Simulation summary

r2SCAN meta-GGA predicts that an O atom (bonded to 2 In and 2 Zn; 3.62 Å from the defect) at an O vacancy (charge +2; the missing O was bonded to 1 In, 1 Ga and 1 Zn; nearest metals In at 2.3 Å, Zn at 2.4 Å, Ga at 2.8 Å, In at 3.1 Å and Ga at 3.4 Å) in low-density non-crystalline InGaZnO₄ (mass density 5.24 g/cm³) (remark: not checked against measurements; a learned potential made the glass; without the cell's charged background, about 0.2 eV higher per unit of positive charge; with the core hole its sign may differ) has an initial-state ΔBE(O 1s) vs. the O mean in the defect-free film of 0.89 eV and an initial-state O 1s core-level shift (CLS) from the same atom's binding energy in the pristine structure of 0.40 eV.